{"compound": "Mg3CuO4", "space_group": "Pm-3m", "method": "r2SCAN+D3(BJ)", "remark": "doubtful: it includes the strain energy of another functional's geometry", "energy relative to the composition-weighted average of MgO and CuO in their Fm-3m forms [meV atom⁻¹]": -20.20}